Simulation summary

formula  space group  theory  result
K$_{2}$MnBr$_{6}$  Fm-3m  r2SCAN+U  computed least direct gap 0.47 eV
Fe2P-type BaCl$_{2}$  -  r2SCAN+rVV10  computed band gap 5.0 eV
RbNaFe$_{2}$O$_{4}$  Ama2  GGA-PBE  computed band gap 1.7 eV
Cd2V2O7  P-31m  r2SCAN+U, harmonic  lowest optical phonon at Γ (negative if imaginary) by r2SCAN+U 58 cm⁻¹; highest phonon at Γ without the LO shift by r2SCAN+U 929 cm⁻¹; lowest phonon among the waves that double the cell (negative if imaginary) by r2SCAN+U 32 cm⁻¹; most imaginary phonon (negative, or 0 if there is none) by r2SCAN+U 0 cm⁻¹; top of the phonon spectrum by r2SCAN+U 1021 cm⁻¹; mean phonon frequency by r2SCAN+U 364 cm⁻¹